Relaxed structures from a DFT study of the reaction Ti(CH3)2Cp2* → Ti(CH2)(CH3)Cp2* + H* on Si-terminated C54-TiSi2(111) precovered with 2.8 (Cp) per nm²

They can include metastable forms and reference structures, such as a clean host or a free molecule. Learned potentials proposed many of the starting structures, and made any amorphous part.

A slab (C25H25Si64Ti32), relaxed in rev-vdW-DF2 with the first 40 atoms held:
146
Lattice="13.9682 0 0 -5.9337 13.0041 0 0 0 27.5" pbc="T T F"
Si 10.981 0.555 6
Si 1.509 2.181 6
Si 6.006 3.806 6
Si 10.502 5.432 6
Si 1.03 7.057 6
Si 5.526 8.683 6
Si -3.946 10.308 6
Si 0.551 11.934 6
Si 8.08 1.548 6.934
Si -1.392 3.174 6.934
Si 3.104 4.799 6.934
Si 7.601 6.425 6.934
Si -1.871 8.05 6.934
Si 2.625 9.676 6.934
Si 7.122 11.301 6.934
Si -2.35 12.927 6.934
Ti 13.449 0.798 7.256
Ti 3.977 2.423 7.256
Ti 8.473 4.049 7.256
Ti -0.999 5.674 7.256
Ti 3.498 7.3 7.256
Ti 7.994 8.925 7.256
Ti -1.478 10.551 7.256
Ti 3.019 12.176 7.256
Ti 6.051 0.165 8.19
Ti 10.548 1.791 8.19
Ti 1.076 3.416 8.19
Ti 5.572 5.042 8.19
Ti 10.068 6.667 8.19
Ti 0.597 8.293 8.19
Ti 5.093 9.918 8.19
Ti -4.379 11.544 8.19
Si 1.948 1.04 8.512
Si 6.445 2.666 8.512
Si 10.941 4.291 8.512
Si 1.469 5.917 8.512
Si 5.965 7.542 8.512
Si -3.506 9.168 8.512
Si 0.99 10.793 8.512
Si 5.486 12.419 8.512
Si 13.008 2.088 9.442
Si -1.446 6.95 9.449
Si 3.03 8.572 9.45
Si 7.531 10.208 9.447
Si 8.499 0.455 9.461
Si 3.496 3.708 9.471
Si 8.011 5.338 9.455
Si -1.924 11.835 9.458
Si 4.33 1.287 9.734
Si 8.822 2.947 9.722
Si -0.634 4.545 9.73
Si -1.123 9.416 9.727
Si 3.378 11.033 9.723
Si 7.877 12.679 9.731
Si 3.875 6.167 9.774
Si 8.358 7.792 9.755
Si 5.879 3.895 10.442
Si 10.967 0.667 10.526
Si 1.41 2.312 10.573
Si 10.425 5.549 10.595
Si 0.965 7.154 10.554
Si 5.479 8.797 10.58
Si -3.994 10.453 10.554
Si 0.462 12.021 10.553
Ti 6.795 1.523 11.135
Ti 11.327 3.155 11.112
Ti -3.139 8.044 11.075
Ti 1.367 9.648 11.135
Ti 5.867 11.285 11.117
Ti -3.618 12.939 11.136
Ti 1.858 4.777 11.183
Ti 6.334 6.362 11.2
Ti 13.388 0.899 11.937
Ti 3.847 2.555 11.888
Ti -1.108 5.769 11.905
Ti 3.399 7.413 11.898
Ti -1.548 10.657 11.921
Ti 2.951 12.25 11.897
Ti 8.437 4.129 11.995
Ti 7.947 8.997 11.965
Si 9.242 1.761 12.089
Si -0.757 8.297 12.206
Si 3.824 9.909 12.237
Si 8.341 11.533 12.189
Si 4.683 0.209 12.252
Si -0.211 3.406 12.282
Si 8.861 6.62 12.305
Si 6.025 3.796 12.711
Si 11.061 0.372 12.876
Si 3.96 5.049 12.904
Si 1.105 6.894 12.918
Si 5.602 8.344 12.948
Si -3.829 9.941 12.911
Si 0.663 11.863 12.916
Si 1.615 2.02 13.077
Si 10.661 5.105 13.079
H 7.898 9.181 14.094
H -1.555 10.396 14.197
H 8.412 2.751 14.446
C 6.817 9.009 14.376
C -2.636 10.289 14.468
H 6.094 11.146 14.614
H 11.019 3.24 14.706
C 8.833 3.696 14.791
C 10.254 4.012 14.828
H 5.164 5.843 14.788
C 4.189 5.324 14.866
H -2.727 8.042 14.86
C 6.142 10.142 15.031
H -3.167 12.421 14.968
H -5.575 12.781 15.016
C 0.271 0.852 15.149
C 1.389 1.807 15.075
H 7.061 6.889 15.132
C -3.052 9.04 15.151
C -3.283 11.37 15.219
H 2.983 7.206 15.32
C 6.624 7.869 15.303
H 2.388 1.543 15.44
C 0.81 3.1 15.437
C 13.092 1.554 15.472
H 4.912 3.235 15.466
H 1.363 4.034 15.488
C 8.163 4.666 15.535
H 12.1 1.121 15.603
C 3.246 6.193 15.618
C -0.539 2.937 15.651
C 4.297 4.102 15.713
H 7.087 4.694 15.707
C 10.387 5.166 15.691
H -1.231 3.73 15.922
H 11.328 5.656 15.944
C 9.114 5.577 16.069
C -3.917 9.383 16.165
C 5.567 9.694 16.192
C -4.054 10.813 16.21
C 5.859 8.293 16.36
H 8.88 6.454 16.669
C 3.519 4.257 16.82
C 2.865 5.554 16.761
H 9.532 8.686 16.821
H 4.962 10.293 16.872
H -4.695 11.357 16.902
H 5.505 7.669 17.18
H 2.189 5.947 17.52
H 3.388 3.529 17.62
